When Ti3MoZn2 (Cmmm) is calculated with SevenNet-l3i5 (machine-learned potential), the lowest optical phonon frequency at Γ (imaginary shown as negative) is 17.97 cm⁻¹.
When SrCuSF (P4/nmm) is calculated with PBEsol, the lowest optical phonon frequency at Γ (imaginary shown as negative) is 76.71 cm⁻¹, the average ε∞ is 5.524 and the static refractive index n(0) averaged over directions is 2.350.